According to DFT-r2SCAN, BaMn₂Sn₂ in No. 139 has a formation energy of -0.44 eV atom⁻¹.
According to r2SCAN+rVV10, Mg(SO3F)2·2H2O in P21/c has a total magnetic moment per atom of 0.00 Bohr magnetons per atom.
According to DFT-r2SCAN, Ca₃La₈Ni₈ in No. 166 has a largest local moment of 0.26 μB, a J_s of 0.00 T, an absolute spin polarisation at the Fermi level of 0.0 % and a ferromagnetic stabilization energy relative to the lowest competing magnetic order of -35 meV per magnetic atom.
According to r2SCAN+rVV10, tin dibromide in No. 12 has a density of 4.94 g/cm3, an energy above the convex hull of competing phases of 13 meV per atom and a cohesive energy per atom of 2.96 eV atom⁻¹. Experiment gives SnBr2 (Pnma) a density of 4.923 g/cm³ and a cohesive energy of 193 kcal/mol (298 K).